DFT results

At the HSE level, Mg on Hf's site in a stack of monoclinic HfO2(001) between Ti3AlC(001) electrodes (2.9 Å from the electrode's outer plane at interface 1, at a site bonded to 6 O, 7.5×10¹³ per cm²) (remark: one site in one model; run without spin) shows a number of electrons the electrode gains from the defect, from Bader analysis of -0.32 and a Bader charge on Mg of 1.76 e.
According to HSE06 + one-dimensional multiphonon theory, a N atom occupying an O lattice site in wurtzite zinc oxide (N↑ − N↓ equivalent to 1 μB at q = 0 and 0 μB at q = -1) (remark: this level is far from its measurements; from an extrapolated curve; other routes probably dominate; near or past the s-wave limit, so it only shows fast capture; depends on where the coupling is taken; such values missed their lab check badly, and real capture can be far faster) has a hole-capture cross section of the -1 charge state at 300 K, direct multiphonon process of 1.2e-15 cm², a hole-capture cross section of the -1 charge state at 150 K, direct multiphonon process of 6.6e-16 cm², a hole-capture cross section of the -1 charge state at 450 K, direct multiphonon process of 2.4e-15 cm², a direct multiphonon hole capture coefficient at 300 K for the defect in charge state -1 of 1.1e-08 cm³/s and an activation energy of the hole capture cross section near 300 K for charge state -1 of 0.04 eV.
At the PBEsol (partly with r2SCAN force constants) + T-matrix and Boltzmann transport level, a Mg atom occupying a Zr lattice site in monoclinic zirconium dioxide [P2_1/c, monoclinic] (q = -2, n_def = 1 × 10²⁰ cm⁻³, no scattering by free carriers) (remark: the same calculation in r2SCAN missed its lab check on dopants that give free carriers; the defect's scattering is probably a little low; the host's anharmonic force constants fit less well than usual) shows an average phonon-defect scattering rate at 1.5 THz of 4.4 ns⁻¹, an average phonon-defect scattering rate at 2 THz of 15 ns⁻¹, an average phonon-defect scattering rate at 3 THz of 69 ns⁻¹, an average phonon-defect scattering rate at 4 THz of 76 ns⁻¹, an average phonon-defect scattering rate at 6 THz of 97 ns⁻¹ and an average phonon-defect scattering rate at 8 THz of 95 ns⁻¹.
According to r2SCAN+rVV10, a free-standing (001) film of 6 cation layers cut from polar orthorhombic (Pca21) Hf0.5Zr0.5O2 (polar axis c, Hf and Zr in alternate planes, 1×2 cell, with 1 × (OH⁻ added on the positive face and H⁺ added on the negative face) per 53 Å² cell) (remark: not checked against measurements; includes the effect of the field from its faces' net charge; rough, as the bare film leaves this phase) has a reaction energy relative to the bare film per pair of charges added to the surfaces, with uptake of H2O (negative if favorable) of -0.999 eV.
According to r2SCAN+rVV10, CO/H/Si0.5Ge0.5(100)-(2×1) with 1 ML H, i.e. one H per surface dimer atom (0.82 intact molecules per nm²) (remark: one random arrangement of the alloy; at best metastable, as a reacted form is lower in r2SCAN+rVV10) has a closest nonbonded contact between adsorbate C and surface Ge of 3.55 Å and a maximum change in C–O bond length upon adsorption of 0.001 Å.
According to r2SCAN-D4//ωB97X-D3(BJ), dissociative electron capture by gaseous SiFBr2 to give SiFBr + Br⁻ (remark: not checked against measurements) has a thermochemical threshold at 0 K of -0.90 eV.
According to a collision-limit estimate on ωB97M-V//PBE0-D3(BJ) with Lindemann falloff, the gas-phase reaction Ti(N(CH3)2)2Cl2 → Ti(N(CH3)2)Cl2 + N(CH3)2 (remark: not checked against measurements; unsure, as CCSD(T) disagrees) has a log k upper limit (base 10, k in s⁻¹) at 300 °C and 100 Pa N2 of -7.0.
At the TASK level, interstitial-type O defect near the boundary of non-crystalline HfO2 on non-crystalline In3GaZn2O8 (layer: amorphous HfO2, distance from interface 1: 5.9 Å, bonded atoms: 2 Hf + 1 O (charge +2), 3 Hf (charge -2)) (remark: one site in one model; the glass itself may hold the carrier; includes a wider rearrangement of the stack; the defect moves or rebonds away from this site; not converged with the cell's size; the same calculation in HSE06 missed its lab check) shows an Et − Ev (0/-2), a-In3GaZn2O8 of 0.33 eV.
At the scalar-relativistic Hartree-Fock level, an isolated pair of neutral Co and Nb atoms (lowest electronic state found, spin-unrestricted) (remark: unlike r2SCAN's) shows a net number of unpaired spins at a separation of 0.5 Å of 2.
At the r²SCAN level, an ordered alloy with Sn on 1 of 16 Si sites in Si [Fd-3m] (neutral Si15Sn cell of symmetry F-43m, in tension along [111], other stresses relaxed) shows a lateral strain normal to both the tensile axis and [1-10] at 1% elongation of -0.2 %, a lateral strain normal to both the tensile axis and [1-10] at 2.5% elongation of -0.4 %, a lateral strain normal to both the tensile axis and [1-10] at 5% elongation of -0.7 %, a lateral strain normal to both the tensile axis and [1-10] at 7.5% elongation of -1.0 %, a lateral strain normal to both the tensile axis and [1-10] at 10% elongation of -1.3 % and a lateral strain normal to both the tensile axis and [1-10] at 12.5% elongation of -1.5 %.
According to a collision-limit estimate on ωB97M(2)//PBE0-D3(BJ) with Lindemann falloff, the gas-phase reaction WF3 → WF2 + F (remark: not checked against measurements; spin-orbit coupling is treated only roughly; a ground state's spin is unsure) has a log k upper limit (base 10, k in s⁻¹) at 300 °C and 100 Pa N2 of -33.0.
At the TASK on r2SCAN+rVV10 geometries level, a shorted capacitor of wurtzite Al0.67Sc0.33N (0001) between Al(111) electrodes (8 cation planes thick, ordered alloy with zigzag chains of the rarer cation, fcc Al strained to fit the film, abrupt single-domain model, with 1/3 N removed for each outermost cation at its top interface, polarized toward the top interface) (remark: the same calculation in HSE06 missed its lab check; an electrode reconstructed) shows an n-type Schottky barrier with polarisation pointing away from the interface of 1.17 eV, an electron Schottky barrier height with polarization pointing toward the interface of 0.83 eV, a φBp at the interface where P points from the electrode into the film of 2.69 eV and an EF − EV at the interface that the polarisation points towards of 3.04 eV.
According to r2SCAN+rVV10//rev-vdW-DF2, BBr adsorbed on W(110) (remark: the same calculation in rev-vdW-DF2 missed its lab check) has a ΔE_form with BH3, HBr and H2 gases as the energy reference of -2.85 eV.
According to r²SCAN, a Mn atom occupying a Si lattice site in 4H-silicon carbide [P6_3mc, hexagonal] (lowest-energy configuration for each charge state) (remark: not checked against measurements) has a relaxation volume in charge state -1 with the Fermi level at the valence band maximum of 4.7 Å^3, a relaxation volume for q = -1, EF at the CBM of 4.3 Å^3, a biaxial strain coefficient of the formation energy ((001) plane, tensile strain positive) in charge state -1, Fermi energy at the valence-band maximum of -156 meV/% and a dE_f/dε (uniaxial stress ∥ [100], tensile ε > 0, q = -1, EF = E_VBM) of -62 meV/%.
According to optB88-vdW//rev-vdW-DF2, Ni(111) with adsorbed N2 (remark: the same calculation in rev-vdW-DF2 missed its lab check) has an E_ads (negative if bound) of -0.53 eV and a formation energy ΔEf with respect to gaseous NH3 and H2 of 1.01 eV.
According to B2GP-PLYP-D3(BJ)//ωB97X-D3(BJ), the gas-phase dissociative electron attachment e⁻ + CrCl3 → CrCl2⁻ + Cl (remark: not checked against measurements) has a thermochemical threshold at 0 K of 0.27 eV.